beta-Ga2O3 (010) (clean surface), surface Ga atom (bonded to 3 O, and to F of the adsorbate; 0.1 Å below the adsorbate-free surface's top heavy atom) beside reacted SiF4 (split into F3Si (on Ga and O) and F (on Ga)), 0.73 nm⁻² coverage; r2SCAN ΔSCF on r2SCAN+rVV10 geometries (remark: its lab check passed, but had no case like this; the surface is metastable, as it has a lower form; other products may be lower); core-level Ga 2p3/2 binding-energy shift (relative to the substrate's own line) 0.16 eV; initial-state part of the Ga 2p3/2 shift (relative to the substrate's own line) -0.05 eV; final-state (screening) part of the Ga 2p3/2 shift (relative to the substrate's own line) 0.21 eV